Sc₁₂MgIn₃ (P4/mmm, no. 123)
functional: DFT (r2SCAN)
interstitial electron count per f.u.: 0.62

MgCdP₂O₇ (C2, no. 5)
functional: DFT (r2SCAN)
density of states effective mass for electrons: 0.51 m_e
effective density of states at the conduction band edge at room temperature: 9.1e+18 cm^-3
energy difference between the first and second conduction bands: 4.12 eV
hole effective mass m_p*: 2.2 m_e
effective hole mass for density of states calculations: 2.6 m_e
valence-band effective DOS at room temperature: 1e+20 cm^-3

Zr₂Ir₂Zn (Immm, no. 71), Ir-193 Moessbauer spectrometry
functional: DFT (r2SCAN)
δ(Ir) relative to metallic Ir: 1.49 mm/s

YIn(AsO₄)₂ (I4̄m2, no. 119)
functional: DFT (r2SCAN)
elastic stiffness constant C11: 237 GPa
elastic stiffness constant C12: 44.3 GPa
elastic stiffness constant C13: 106 GPa
elastic stiffness constant C33: 342 GPa
elastic stiffness constant C44: 66.6 GPa
elastic stiffness constant C66: 21.8 GPa

NaBi₆O₄(AsO₄)₄ (P1̄, no. 2)
functional: DFT (r2SCAN)
mean atomic volume: 14.3 Å3/atom

Ti₈Rh₇Al₁₅ (Imm2, no. 44)
functional: DFT (r2SCAN)
shear elastic modulus: 94.0 GPa
Young's modulus: 236 GPa
Poisson coefficient: 0.25
ρ_calc: 5.58 g/cm³
bulk modulus B: 159 GPa
universal anisotropy index A^U: 0.05

MgHfIrPt (I4̄m2, no. 119)
functional: DFT (r2SCAN)
PDOS(E_F) of hafnium 5d orbitals per eV per atom of Hf: 0.34
PDOS(E_F) of iridium 5d orbitals per eV per atom of Ir: 0.16
PDOS(E_F) of platinum 5d orbitals per eV per atom of Pt: 0.11

ZnCrO(PO4) (C2/c)
functional: hybrid DFT (HSE06)
maximum absolute local magnetic moment on Cr (atomic-sphere integration): 2.38 μ_B

NaLi₂AcAs₂ (P3̄m1, no. 164)
functional: hybrid DFT (HSE06)
computed smallest direct band-gap energy E_g,dir: 1.75 eV
computed E_g (with SOC): 1.21 eV
computed min. direct gap (incl. SOC): 1.64 eV

Nb₇S₁₂ (C2/m, no. 12)
functional: r²SCAN+rVV10
mean Nb Bader volume: 13.0 Å3
mean S Bader volume: 22.2 Å3

Ru₅IrGa₆ (Immm, no. 71)
functional: DFT (r2SCAN)
elastic stiffness constant C11: 375 GPa
elastic stiffness constant C12: 176 GPa
elastic stiffness constant C13: 139 GPa
elastic stiffness constant C22: 338 GPa
elastic stiffness constant C23: 177 GPa
elastic stiffness constant C33: 374 GPa

SrCaMn₂O₆ (Cmmm, no. 65)
functional: r²SCAN+U
mean Bader effective charge Q_B of Sr: 1.61 e
mean Bader effective charge Q_B of Ca: 1.63 e
mean Bader effective charge Q_B of Mn: 2.03 e
mean Bader effective charge Q_B of O: -1.22 e